Within r²SCAN+SOC, MnRh7 (Fm-3m) is found to have a magnetocrystalline anisotropy constant of 0.27 MJ/m³ and a magnetic anisotropy energy (MAE) of 0.18 meV per magnetic atom. GeMn₂NY (Cmcm) was studied in r²SCAN+SOC, where its magnetocrystalline anisotropy constant equals 0.37 MJ/m³ and its magnetic anisotropy energy (MAE) equals 0.087 meV per magnetic atom. Within r²SCAN+SOC, Ni₃S₄Ti (P-43m) is found to have a magnetocrystalline anisotropy constant of 0.18 MJ/m³ and a magnetic anisotropy energy (MAE) of 0.057 meV per magnetic atom. AlFeZr₄ (P4/mcc) was studied in r²SCAN+SOC, where its magnetocrystalline anisotropy constant equals -0.59 MJ/m³.